Simulation summary

With DFT-r2SCAN, we obtain for BeZn₃O₄ (space group #31) a stiffness coefficient c11 of 243 GPa, a stiffness coefficient c12 of 130 GPa, a stiffness coefficient c13 of 114 GPa, a stiffness coefficient c22 of 249 GPa, a stiffness coefficient c23 of 115 GPa and a stiffness coefficient c33 of 284 GPa. With DFT-r2SCAN, we obtain for Zn₄B₆O₁₂Te (space group #217) a stiffness coefficient c11 of 288 GPa, a stiffness coefficient c12 of 141 GPa and a stiffness coefficient c44 of 98.8 GPa. With r2SCAN+rVV10 and r2SCAN, we obtain for In₂Cu₂Te₃S (space group #5) a stiffness coefficient c46 of 0.1 GPa. With DFT-r2SCAN, we obtain for Bi10Mo3O24 (space group C2) a stiffness coefficient c46 of 3.0 GPa.